First-principles data

[HSE06 ΔSCF on r²SCAN+rVV10 geometries] bare, unpassivated (-111) surface of the monoclinic polymorph of HfO2, surface Hf atom (bonded to 6 O, and to N of the adsorbate; 1.1 Å below the adsorbate-free surface's top heavy atom; one of 2 alike) beside the adsorbed product of the step Hf(NMe2)3* → Hf(NMe2)2* + NMe2* (earlier: Hf(NMe2)4 dissociates at its bond to NMe2), adsorbed at an areal density of 0.76/nm² (remark: its lab check passed, but had no case like this; its calibration, in a metal, may not carry over; the product may have lower forms; less sure for a transition metal in a compound): Hf 4f7/2 binding energy (referenced to the vacuum level of the adsorbate-free surface, calibrated to one measured line) = 21.25 eV